RPBE predicts that fluorine at the Σ19 (116)[1-10] symmetric tilt boundary of body-centered cubic W (0.62 nm² per solute atom) (remark: the same calculation in r2SCAN missed its lab check) has a lowest segregation energy, referenced to a substitutional site in bulk W (negative values favour segregation) of -3.61 eV.